{"compound": "scission of chemisorbed Ni(CH₂CHCH₂) into adsorbed Ni and adsorbed CH₂CHCH₂ on Al-terminated Ni₂Al₃(101̄1)", "method": "r²SCAN+rVV10//rev-vdW-DF2", "remark": "the same calculation in rev-vdW-DF2 missed its lab check", "intrinsic activation energy of the surface step, from the adsorbed reactant [eV]": 1.11}
{"compound": "fluorinated monoclinic HfO2(-111), with 18.3 F per nm²", "system": "recoil ejection of HfF from the surface, kick 25° from the outward normal at a random open azimuth to the group HfF as a whole, which has 3 Hf-O and 4 Hf-F bonds to the surface and whose Hf lies 1.78 Å below the highest atom, 1.31 nm² cell at 0 K", "method": "HSE06 on r²SCAN geometries", "remark": "not checked against measurements", "single-point removal energy of neutral HfF with no geometry optimization [eV]": 20.13}
{"compound": "gaseous Ge(vinyl)3", "system": "name: trivinylgermanium", "method": "G0W0@ωB97X-D3(BJ)//ωB97X-D3(BJ)", "remark": "not checked against measurements", "negative of the energy of occupied level 7 relative to vacuum, counted from the highest, degenerate levels grouped [eV]": 14.0, "negative of the energy of occupied level 8 relative to vacuum, counted from the highest, degenerate levels grouped [eV]": 14.9, "negative of the energy of occupied level 9 relative to vacuum, counted from the highest, degenerate levels grouped [eV]": 15.7, "negative of the energy of occupied level 10 relative to vacuum, counted from the highest, degenerate levels grouped [eV]": 16.6, "negative of the energy of occupied level 11 relative to vacuum, counted from the highest, degenerate levels grouped [eV]": 18.9, "negative of the energy of occupied level 12 relative to vacuum, counted from the highest, degenerate levels grouped [eV]": 19.5}
{"compound": "amorphous Ga-Zn oxide (Ga:Zn = 1:2)", "system": "O atom (bonded to 1 Ga and 2 Zn; 3.51 Å from the defect) at an O vacancy with one H 4.0 Å away (charge -1; as H on metal; the missing O was bonded to 1 Ga and 2 Zn; the metals nearest to the vacant site are Zn at 1.4 Å, Zn at 1.7 Å, Ga at 2.1 Å, Ga at 3.1 Å and Zn at 3.2 Å)", "method": "LAK on r²SCAN geometries", "remark": "such values missed their lab check; a learned potential made the glass; metals trap two of the electrons, and in HSE06 such forms are almost never as stable as charge +1", "¹⁷O quadrupolar coupling constant C_Q [MHz]": 4.44}
{"compound": "the product complex of the gas-phase ligand exchange AlHF2 + SiH4 → AlH2F + SiH3F", "system": "singlet", "method": "ωB97M-V//ωB97X-D3(BJ)", "remark": "not checked against measurements", "ΔH_298 with respect to the isolated reactants [kJ mol⁻¹]": 7.1}
{"compound": "TiN(111), with a full layer of NH in the places of the next N", "system": "reaction N-TiCl3* + NH3 + NH3 → N-TiCl2(NH2)* + NH3·HCl (co-reactant's ligand exchange; following N-H* + TiCl4 → N-TiCl3* + HCl; the grafted Ti is bonded to one N and two NH of the surface), 0.93 nm² cell", "method": "r²SCAN+rVV10", "zero-point correction to the co-adsorption energy of both molecules before reaction [eV]": 0.15}
{"compound": "freestanding ZrO₂ membrane with (010) faces and 6 cation layers, derived from the polar oIII polymorph (Pca2_1)", "system": "polar axis c, 2×1 cell, bare, doped with 1 Si for Zr per 54 Å² cell, dopants in the second cation layer", "method": "r²SCAN+rVV10", "remark": "this method missed its lab check", "segregation energy, E(Si at this site) − E(Si at slab center) [eV per Si]": -0.066}
{"compound": "H-transfer step from adsorbed HCO to the Ir(100) surface, HCO* → CO* + H*", "method": "optB88-vdW//rev-vdW-DF2", "remark": "not checked against measurements", "Δ_rE for separately adsorbed species [eV]": -0.91}
{"compound": "Ti", "space_group": "#194", "system": "Rh dissolved", "method": "DFT-r2SCAN", "remark": "this method missed its lab check", "equilibrium activation energy for diffusion by the interstitial mechanism, relative to its most stable site [eV]": 1.70}
{"compound": "(0001)-oriented α-Al₂O₃ with a hydroxylated surface (15.3 bridging OH sites/nm²)", "system": "band of the bend of OH bonded to Hf (one mode per cell) at the reacting site before the step O-H* + O-Hf(OH)3* → (O)2Hf(OH)2* + H2O (earlier: HfCl4 binds at O-H and loses Cl as HCl, then H2O replaces the grafted group's Cl with OH, releasing HCl (three times)), 1.4 nm² cell", "method": "rev-vdW-DF2", "remark": "not checked against measurements; less sure, as it couples to atoms that were held", "IR intensity per cell with the field normal to the surface [km/mol]": 29}
{"compound": "amorphous ternary oxide containing indium and zinc in a mole ratio of 1 to 3", "system": "O atom (bonded to 2 In and 2 Zn; 3.15 Å from the defect) at an O vacancy (charge 0; the missing O was bonded to 3 In and 1 Zn; nearest metals In at 1.8 Å, In at 2.0 Å, Zn at 2.5 Å, In at 2.7 Å and In at 3.5 Å)", "method": "DFT-r2SCAN", "remark": "not checked against measurements; a learned potential made the glass; it may ionize in a larger cell; with the core hole its sign may differ", "initial-state O 1s core-level binding energy shift relative to the O average in the defect-free film [eV]": -0.05, "initial-state contribution to the O 1s binding energy shift, referenced to the same atom with no defect present [eV]": 0.00}
{"compound": "single B atom inserted into amorphous Ta₃₆Si₁₄N₅₀", "system": "mean over cells, no tunneling", "method": "PBEsol + harmonic transition-state theory on rescaled r²SCAN geometries and vibrations", "remark": "not checked against measurements; the glass itself settled at a site, which makes this unsure; the glass itself settled at a saddle, which makes this unsure; a most stable site has a host atom moved to another place, and a lower one may have been missed; for H in metallic glasses such barriers are mostly above the measured ones; a learned potential made the glass; may be off by several orders of magnitude", "log₁₀[D(25 °C)/(m²/s)]": -48.7, "log₁₀[D(100 °C)/(m²/s)]": -40.3, "log₁₀[D(400 °C)/(m²/s)]": -25.3}